Simulation summary

Formula & Space group & Functional & Remark & Result \\
\hline
ordered Mg$_{0.5}$Hg$_{0.5}$S & I$\bar{4}$2d & DFT-r2SCAN & signs depend on the cell's orientation & e14 coefficient 0.41 C m⁻²; e36 coefficient 0.43 C m⁻² \\
ZnGa$_{2}$Se$_{3}$S & P1 & DFT-r2SCAN & signs depend on the cell's orientation & e11 coefficient -0.01 C m⁻²; e12 coefficient -0.01 C m⁻²; e13 coefficient 0.00 C m⁻²; e14 coefficient -0.06 C m⁻²; e15 coefficient -0.04 C m⁻²; e16 coefficient 0.00 C m⁻² \\
BaGeO$_{3}$ & P2$_{1}$2$_{1}$2$_{1}$ & DFT-r2SCAN & signs depend on the cell's orientation & e14 coefficient -0.02 C m⁻²; e25 coefficient -0.01 C m⁻²; e36 coefficient -0.17 C m⁻² \\
Li3Nb4O12 & P1 & r2SCAN and HSE06 & signs depend on the cell's orientation & e31 coefficient -0.32 C m⁻²; e32 coefficient -0.21 C m⁻²; e33 coefficient -1.81 C m⁻²; e34 coefficient 0.05 C m⁻²; e35 coefficient -0.42 C m⁻²; e36 coefficient -0.35 C m⁻² \\
ordered PbZr$_{0.75}$Ti$_{0.25}$O$_{3}$ & Cm & DFT-r2SCAN & signs depend on the cell's orientation & e31 coefficient 2.03 C m⁻²; e32 coefficient 0.05 C m⁻²; e33 coefficient -4.69 C m⁻²; e35 coefficient 0.72 C m⁻² \\
La$_{3}$Y$_{5}$O$_{12}$ & P1 & DFT-r2SCAN & signs depend on the cell's orientation & e31 coefficient 0.04 C m⁻²; e32 coefficient 0.02 C m⁻²; e33 coefficient 0.07 C m⁻²; e34 coefficient 0.08 C m⁻²; e35 coefficient 0.05 C m⁻²; e36 coefficient 0.02 C m⁻² \\
CdIn$_{2}$Se$_{4}$ & P$\bar{4}$2m & r2SCAN+rVV10 and r2SCAN & signs depend on the cell's orientation & e14 coefficient 0.26 C m⁻²; e36 coefficient 0.28 C m⁻² \\
In$_{2}$Te$_{5}$(I) & - & r2SCAN+rVV10 and r2SCAN & signs depend on the cell's orientation & e31 coefficient -0.04 C m⁻²; e32 coefficient -0.02 C m⁻²; e33 coefficient 0.03 C m⁻²; e35 coefficient -0.08 C m⁻² \\
FeRhNbO6 & P42nm & PBEsol+U & signs depend on the cell's orientation & e15 coefficient 1.03 C m⁻²; e31 coefficient 0.91 C m⁻²; e33 coefficient 0.55 C m⁻² \\
GaAlTe$_{3}$ & Cc & r2SCAN+rVV10 and r2SCAN & signs depend on the cell's orientation & e11 coefficient 0.12 C m⁻²; e12 coefficient -0.09 C m⁻²; e13 coefficient 0.02 C m⁻²; e15 coefficient 0.06 C m⁻²; e24 coefficient -0.07 C m⁻²; e26 coefficient -0.03 C m⁻² \\
Ba$_{8}$In$_{8}$O$_{19}$ & Cm & DFT-r2SCAN & signs depend on the cell's orientation & e11 coefficient -0.05 C m⁻²; e12 coefficient -0.36 C m⁻²; e13 coefficient 0.02 C m⁻²; e15 coefficient 0.13 C m⁻²; e24 coefficient -0.25 C m⁻²; e26 coefficient -0.21 C m⁻² \\
AgInGa$_{4}$Te$_{8}$ & C2 & r2SCAN+rVV10 and r2SCAN & signs depend on the cell's orientation & e14 coefficient 0.01 C m⁻²; e16 coefficient 0.05 C m⁻²; e21 coefficient 0.10 C m⁻²; e22 coefficient -0.03 C m⁻²; e23 coefficient -0.09 C m⁻²; e25 coefficient 0.01 C m⁻² \\
Au$_{3}$AsS$_{3}$ & R3c & DFT-r2SCAN & signs depend on the cell's orientation & e15 coefficient -0.13 C m⁻²; e22 coefficient -0.02 C m⁻²; e31 coefficient -0.16 C m⁻²; e33 coefficient -0.39 C m⁻² \\
sodalite-type Sr$_{4}$Al$_{6}$O$_{12}$Te & - & DFT-r2SCAN & signs depend on the cell's orientation & e14 coefficient 0.24 C m⁻² \\
LaP$_{2}$ & Cc & DFT-r2SCAN & signs depend on the cell's orientation & e11 coefficient 0.08 C m⁻²; e12 coefficient -0.11 C m⁻²; e13 coefficient -0.07 C m⁻²; e15 coefficient -0.07 C m⁻²; e24 coefficient 0.21 C m⁻²; e26 coefficient 0.02 C m⁻² \\
CaLa$_{2}$B$_{10}$O$_{19}$ & C2 & DFT-r2SCAN & signs depend on the cell's orientation & e14 coefficient 0.23 C m⁻²; e16 coefficient -0.10 C m⁻²; e21 coefficient -0.23 C m⁻²; e22 coefficient -0.30 C m⁻²; e23 coefficient -0.19 C m⁻²; e25 coefficient 0.08 C m⁻² \\
Ca$_{4}$GdO(BO$_{3}$)$_{3}$ & Cm & r2SCAN and HSE06 & signs depend on the cell's orientation & e11 coefficient 0.27 C m⁻²; e12 coefficient 0.46 C m⁻²; e13 coefficient -0.17 C m⁻²; e15 coefficient 0.26 C m⁻²; e24 coefficient 0.28 C m⁻²; e26 coefficient 0.67 C m⁻² \\
Ag$_{4}$CdGe$_{2}$S$_{7}$ & Cc & DFT-r2SCAN & signs depend on the cell's orientation & e11 coefficient -0.04 C m⁻²; e12 coefficient -0.26 C m⁻²; e13 coefficient 0.20 C m⁻²; e15 coefficient 0.19 C m⁻²; e24 coefficient -0.14 C m⁻²; e26 coefficient -0.15 C m⁻² \\
Cd4Se3S & Pmn21 & r2SCAN+rVV10 and r2SCAN & signs depend on the cell's orientation & e15 coefficient 0.16 C m⁻²; e24 coefficient 0.17 C m⁻²; e31 coefficient 0.20 C m⁻²; e32 coefficient 0.21 C m⁻²; e33 coefficient -0.36 C m⁻² \\
La2Be2GeO7 & P-421m & DFT-r2SCAN & signs depend on the cell's orientation & e14 coefficient 0.16 C m⁻²; e36 coefficient 0.21 C m⁻² \\
LaRhSbO$_{6}$ & P312 & PBEsol+U & signs depend on the cell's orientation & e14 coefficient 0.10 C m⁻²; e22 coefficient -0.33 C m⁻² \\
ZnBeGe$_{2}$N$_{4}$ & I$\bar{4}$ & DFT-r2SCAN & signs depend on the cell's orientation & e14 coefficient -0.10 C m⁻²; e15 coefficient 0.11 C m⁻²; e31 coefficient 0.07 C m⁻²; e36 coefficient -0.18 C m⁻² \\
CaMgTi$_{2}$O$_{6}$ & R3 & DFT-r2SCAN & signs depend on the cell's orientation & e11 coefficient 0.49 C m⁻²; e14 coefficient 0.02 C m⁻²; e15 coefficient -0.16 C m⁻²; e22 coefficient -0.08 C m⁻²; e31 coefficient -0.26 C m⁻²; e33 coefficient -0.80 C m⁻² \\
La$_{5}$InS$_{8}$ & I$\bar{4}$ & DFT-r2SCAN & signs depend on the cell's orientation & e14 coefficient -0.56 C m⁻²; e15 coefficient -0.54 C m⁻²; e31 coefficient -0.04 C m⁻²; e36 coefficient -0.39 C m⁻² \\